## Zr_Rh at the Σ5 (310)[001] STGB of CsCl-type RhAl, solute coverage of one atom per 0.84 nm²
RPBE results
remark: not checked against measurements
ΔW_sep per solute atom (Rice-Wang), solute at the most stable site of either fracture surface, negative for embrittlement: -0.08 eV

## alpha-quartz GeO2 (P3121), interstitial Ni
HSE06 results
remark: a lower state may be missing; this method missed its lab check on levels
zero-phonon line for hole capture in charge state +1: 3.07 eV
relaxation energy for hole capture in charge state +1: 1.33 eV
average vibrational quantum for hole capture by a center of charge +1: 57 meV
lower-bound estimate of the Huang–Rhys parameter S for hole trapping in charge state +1: 23.4
classical energy barrier for hole capture by multiphonon emission at charge +1: 0.57 eV
photoluminescence peak energy for radiative recombination of a valence-band hole with the defect in charge state +1: 1.74 eV

## aluminum antimonide (AlSb) (#216), Sb primary knock-on atom (PKA), PKA coordinated by 4 Al, 144-atom supercell, 0 K, recoil direction [0.17 -1 0.01], 48° from the direction to a bonded neighbor, impact parameter 1.8 Å with the Al atom 4.8 Å ahead, single trajectory, PKA energy 14.3 eV
RPBE on r2SCAN geometries results
remark: not checked against measurements
stored energy of the relaxed damage: 6.21 eV

## reaction HfCp2Cl* → HfCpCl* + (Cp)* on Hf/N-terminated HfN(100)
RPBE//rev-vdW-DF2 results
remark: this method puts whole depositions too far uphill
energy of reaction with all species adsorbed separately: -0.70 eV

## layered hexagonal (held flat) AlN with Zn on 16.7% of the cation sites and Ge on 16.7% of the cation sites, stress-free, one quasi-random Al32Zn8Ge8N48 cell
r2SCAN+rVV10 results
remark: not checked against measurements
E − E_wz: 334.7 meV per formula unit

## alpha-quartz silica, Zr_{Si}–V_{O}, energetically preferred configuration in each charge state
r2SCAN results
remark: the supercell may bias an open shell's anisotropy; not checked against measurements
lowest principal value of the elastic dipole tensor for q = -1, E_F = E_VBM (positive = expansive): -0.4 eV
second-largest principal value of the elastic dipole tensor P_ij at q = -1 with the Fermi level at the valence band edge (positive sign for expansion): 5.2 eV
largest principal value of the elastic dipole tensor in charge state -1 with the Fermi level at the VBM (positive for lattice expansion): 7.7 eV

## a-InGaO (In:Ga = 1:5), O atom (bonded to 1 In and 2 Ga; 3.64 Å from the defect) (the lower in coupling of 2 such) at interstitial H (charge -1; as a hydroxyl; nearest metals Ga at 2.2 Å, In at 2.6 Å, Ga at 2.8 Å, Ga at 2.8 Å and Ga at 3.1 Å)
r2SCAN results
remark: such values missed their lab check; a learned potential made the glass; metals trap two of the electrons, and in HSE06 such forms are almost never as stable as charge +1; includes a lasting rearrangement of the glass
¹⁷O quadrupolar coupling constant C_Q: 3.77 MHz
quadrupolar asymmetry parameter η_Q: 0.31

## wurtzite AlN (P63mc), Cr on Al's site, charge +1, spin 1, about C3v symmetry, nucleus: Cr with 4 N at 1.86 to 1.89 Å, part of the defect and with the most spin
DD-PBE0 on HSE06 geometries results
remark: not checked against measurements
C_Q(⁵³Cr): -0.33 MHz

## Si–N scission reaction between F⁻ and a water-solvated silicon nitride cluster (SiF3-NHSiH3), explicit solvation by 2 further H2O, 1 mol dm⁻³ etchant, by an associative mechanism
ωB97M-V/SMD//B3LYP-D4 results
remark: this method missed its lab check
electronic energy of adduct INT3 minus the sum of the electronic energies of the isolated reactants: -141.0 kJ/mol
E_elec rel. to isolated reactants (TS4, Si-N breaking): -111.9 kJ/mol
E_elec(PC) rel. to isolated reactants: -133.6 kJ/mol

## vacant O site near the junction of Al2O3 with the (001) surface of Si, 1.0 Å into the amorphous Al2O3 from interface 2, the lower (001) face of Si against Al2O3, at a site bonded to 2 Al + 1 Si, Fermi level at the VBM of Si, against O2 molecules
r2SCAN results
remark: one site in one model; a nearby site is lower; a lower state of another sort isn't counted; not checked against measurements
formation energy for a defect charge of 0: 4.70 eV

## transition state of the gas-phase oxidative addition Cu(acac) + CH3CH2I → Cu(C2H5)(acac)I, singlet path; acac: acetylacetonate
ωB97X-D3(BJ) results
length of the breaking C–I bond: 2.42 Å
C–I Mayer BO (bond being broken): 0.65
Cu···C separation in the nascent bond: 2.16 Å
forming-bond Cu-C Mayer BO: 0.41
Cu···I separation in the nascent bond: 2.43 Å
forming-bond Cu-I Mayer BO: 0.66

## cleavage of CH3CH(CH3)OH* into CH3C(CH3)OH* and H* on the (111) face of iridium predosed with 2.5 Me-amd per square nanometre, 1.61 nm² cell, Me-amd: N,N'-dimethylacetamidinate
r2SCAN+rVV10//rev-vdW-DF2 results
remark: the same calculation in rev-vdW-DF2 missed its lab check on clean surfaces' barriers; it binds differently on the clean surface; the clean surface's cell may differ in width
transition-state destabilisation relative to the clean surface, both energies referenced to the gas (positive = less stable): 0.27 eV

## ordered Hf0.5Zr0.5O2 (#7), Sr_{Hf}–W_{Hf}, polar orthorhombic phase, Hf and Zr in alternate (001) planes, charge 0, atom: Sr with 8 O at 2.26 to 3.07 Å, part of the defect
HSE06 ΔSCF on r2SCAN geometries results
remark: such values missed their lab check, which had only other elements
Sr 3d core-level binding energy shift relative to substitutional Sr on the Hf site in charge state -2: 0.43 eV

## dimerized Si0.5Ge0.5(100)-(2×1) with all dimer atoms singly capped by hydrogen, etch step (*Ge)2(*SiH)Ge• + XeF2(g) → (*Ge)2(*SiH)GeF + XeF(g) (the dangling bond taking F from XeF2), in-plane cell area of 1.22 nm²
r2SCAN+rVV10 results
remark: this method missed its lab check on barriers; no saddle was found; one random arrangement of the alloy; semilocal DFT tends to lower or remove radicals' barriers; the barrier from the intact adsorbed state is unknown
forward barrier from the starting geometry of the path: 0.00 eV

## wurtzite zinc oxide (#186), Li_{Zn}–Na_{Zn}, charge -1, spin 1/2, about C1 symmetry, nucleus: O with 1 Li at 1.93 Å and 3 Zn at 1.93 to 1.95 Å, 2.92 Å from the atom with the most spin
r2SCAN on HSE06 geometries results
electric quadrupole interaction constant eQV_zz/h of O-17: 2.29 MHz
Voronoi spin population of the atom: 0.074 electrons

## an Al vacancy near the interface of SiO2 on the polar faces of Al0.25Ga0.75N, 5.8 Å into the Al0.25Ga0.75N from interface 1, the metal face, (0001), of Al0.25Ga0.75N against SiO2, at a site bonded to 4 N
HSE06 results
remark: one site in one model; the defect moves or rebonds away from this site
net spin moment, q = +2: 1 μ_B
minimum nitrogen–nitrogen separation across the vacancy in the +2 charge state: 1.42 Å
largest Hirshfeld atomic magnetic moment, on N, in charge state +2: 0.59 μ_B

## pristine (111) facet of Pt, ordered monolayer of the thiol C2H6S (R-SH → RS* + ½ H2, R = ethyl), 5 × 10¹⁴ molecules/cm², 1 per cell
BEEF-vdW on rev-vdW-DF2 geometries results
remark: not checked against measurements
ΔE_rxn per molecule (vs uncoated surface + gas, negative if favourable): -1.08 eV
work function Φ of the uncoated substrate: 5.92 eV

## gas-phase conversion of PtCl2(CO)2 to Pt(CH3CH2O)Cl(CO)2 via protonolysis by CH3CH2OH with release of HCl
CCSD(T)//ωB97X-D3(BJ) results
remark: the same calculation in ωB97M-V missed its lab check on activation energies; its basis overbinds saddles with such heavy atoms, so the barrier is probably too low
enthalpy barrier at 298 K with respect to the free reactants on the singlet potential energy surface: 93.4 kJ/mol

## otherwise clean Ge(001)-2×1, reaction NH2* → NH* + H* (decomposition of an adsorbed fragment; the group's H moves to a surface Ge atom that is three or more bonds from its site, and its N atom bonds to a surface Ge atom that is bonded to its site) at the two atoms of one dimer (Ge-NH2 and Ge-H), 2.56 nm² cell
RPBE//r2SCAN+rVV10 results
remark: not checked against measurements
reaction energy: 0.81 eV
E_rxn to the product, at the best site located: 0.72 eV

## gaseous VCl3(OSiMe3), name: trichloro(trimethylsiloxo)vanadium
ωB97X-D3(BJ) results
shortest centre–ligand V–Cl bond distance: 2.140 Å
max. central atom-ligand distance d(V-Cl): 2.159 Å
interatomic distance d(V-O): 1.687 Å
smallest chlorine–vanadium–chlorine angle: 105 degrees
θ_max(Cl–V–Cl): 110 degrees
minimum Cl-V-O angle: 105 degrees

## near-interface V_W in a-HfO2/1L WS2, 3.1 Å into the 2D WS2 monolayer from interface 2, 6 S nearest neighbours
HISS results
remark: one site in one model; the carrier is trapped on other atoms nearby; not converged with the cell's size; the same calculation in HSE06 missed its lab check
CTL (+2/+1) referenced to the VBM of single-layer WS2: 0.58 eV
CTL (+1/-1) referenced to the VBM of single-layer WS2: 0.75 eV

## clean Si(001)-(2×1) surface, reaction AlCl3(g) → AlCl2* + Cl* (dissociative adsorption; the two halves go to the two atoms of one dimer) at whichever two nearby dimer atoms give the lowest path (bare Si and bare Si), simulation cell of area 2.36 nm²
HSE06-D3(BJ)//r2SCAN+rVV10 results
remark: not checked against measurements
initial-state adsorption energy ΔE_ads (negative if energetically favourable): -2.34 eV
energy change on forming the product from the separated reactants: -2.16 eV
reaction energy from the separated reactants to the product, at the best site found: -2.45 eV

## a-InGaZnO (In:Ga:Zn = 3:1:1), O atom (bonded to 2 In and 1 Ga; 3.23 Å from the defect) at an O vacancy with one H 3.6 Å away (charge -1; as H on metal; the missing O was bonded to 3 In; the metals nearest to the vacant site are Ga at 1.7 Å, In at 1.7 Å, In at 2.3 Å, In at 3.1 Å and In at 3.1 Å)
LAK on r2SCAN geometries results
remark: such values missed their lab check; a learned potential made the glass; it may ionize in a larger cell; metals trap two of the electrons, and in HSE06 such forms are almost never as stable as charge +1
¹⁷O quadrupolar coupling constant C_Q: 5.58 MHz

## aqueous conversion of [Ca(SO4)(OH)(H2O)5]⁻ (distorted pentagonal bipyramidal, singlet, ligand bound by 1 sulfuryl O) to [Ca(SO4)(OH)(H2O)4]⁻ (pentagonal bipyramidal, singlet, ligand bound by 2 sulfuryl O), balanced by liquid water; ligand, in any protonation state: sulfate
r2SCAN-D4/SMD//B3LYP-D4 with no outer waters results
remark: not checked against measurements
standard-state Gibbs free energy change (25 °C): 3.2 kJ/mol

## amorphous In-Ga-Zn oxide (In:Ga:Zn = 1:4:1), Ga atom (bonded to 4 O; 3.68 Å from the defect) at interstitial H (charge -1; as H on metal; nearest metals Ga at 1.6 Å, Zn at 2.4 Å, Ga at 2.8 Å, Zn at 2.9 Å and Ga at 3.0 Å)
r2SCAN results
remark: such values missed their lab check; a learned potential made the glass; usually not the lowest form at this charge
nuclear quadrupole coupling constant C_Q of ⁷¹Ga: 12.5 MHz
quadrupolar asymmetry parameter η_Q: 0.20

## monoclinic hafnia (#14), W_{Hf}–H_{i}, spin state with total moment 0 μB for defect charge +3 and 1 μB for defect charge +2
HISS results
remark: the pair isn't bound at some charges; such values missed their lab check
0 K emission peak width (FWHM) for capture of a CBM electron by the +3 charge state: 0.58 eV

## (001) surface of SnF4, reaction Sn* + 4 F* + 4 HNMe2(g) → Sn vacancy + Sn(NMe2)4(g) + 4 HF(g) at a top Sn atom (originally bonded to 6 F), cell area 1.65 nm²
r2SCAN+rVV10 results
remark: this method missed its lab check on which materials etch
overall reaction energy per removed atom: 6.94 eV

## a-InGaO (In:Ga = 3:1), In atom (bonded to 6 O; 3.95 Å from the defect) at an O vacancy (charge 0; the missing O was bonded to 4 In; nearest metals In at 1.7 Å, In at 2.3 Å, In at 2.6 Å, In at 2.7 Å and Ga at 2.9 Å)
r2SCAN results
remark: such values missed their lab check, which had only other elements; a learned potential made the glass; it may ionize in a larger cell
quadrupole coupling constant C_Q of ¹¹⁵In: 167 MHz
quadrupolar asymmetry parameter η_Q: 0.47

## GB diffusion of Mg in the Σ5 (310)[001] symmetric tilt GB of fcc Rh
r2SCAN results
remark: this method missed its lab check
E_a along [1-30], with any defect formation energy included: 1.90 eV

## C (Fd-3m), W on C's site, net spin 0 μB at charge -2 and 1 μB at charge -3
DD-r2SCAN results
remark: an unsure charge correction; such values missed their lab check
emission FWHM at 0 K for hole capture in charge state -3: 0.11 eV

## N3Ta4 (#139), Si_{i}, ordered-vacancy NaCl-type structure
optB86b-vdW on r2SCAN geometries results
remark: not checked against measurements
dissolution energy of Si, referenced to bulk Si: 3.63 eV

## restructured bare β-Ga2O3(010) surface, recoil ejection of O from the surface, O recoil of 9.37 eV, one trajectory, polar 25° from the outward normal, azimuth random among open directions, O outermost with 2 bonds to surface Ga atoms, 1.37 nm² cell, 0 K
r2SCAN molecular dynamics results
O rise (t = 73.08 fs): 3.52 Å